DFT results

InGaZnO4 in a low-density amorphous state at 5.53 g/cm³, O atom (bonded to 1 In, 1 Ga and 2 Zn; 3.54 Å from the defect) at interstitial H (charge +1; as a hydroxyl; nearest metals In at 2.6 Å, In at 2.6 Å, Ga at 2.8 Å, Zn at 3.1 Å and In at 3.1 Å) by DFT-r2SCAN (remark: not checked against measurements; a learned potential made the glass; includes a lasting rearrangement of the glass; without the cell's charged background, about 0.2 eV higher per unit of positive charge; with the core hole its sign may differ) -> initial-state oxygen 1s core-electron binding energy minus its mean value in the film without defects 0.26 eV, ΔEB(O 1s, initial state) with respect to the same site in the defect-free cell 0.01 eV